Computed values

crystal	symmetry	system	method	result
Nb2CoIrNi8	P-4m2	+1.6% uniaxial strain along [100], other dimensions held	PET-OMat-S (machine-learned potential)	elastic strain energy 3.459 meV/atom; uniaxial stress σ (positive in tension) 5.578 GPa
Pt5Ag intermetallic	P4/mmm	under biaxial strain of +1.6% in the (100) plane	EAM (force field)	elastic strain energy 6.288 meV/atom; mean in-plane stress (negative in compression) 3.994 GPa
chalcopyrite As2GeZn	-	(100) plane strained biaxially by +3%, remaining dimensions unchanged	PBEsol	elastic strain energy 16.41 meV/atom; mean in-plane stress (negative in compression) 4.008 GPa
BaCr2O5 (barium chromium oxide)	Pmmn	uniaxial strain ∥ [001]: +1.5%	MACE-MPA-0 (machine-learned potential)	elastic strain energy 0.533 meV/atom; uniaxial stress σ (positive in tension) 0.739 GPa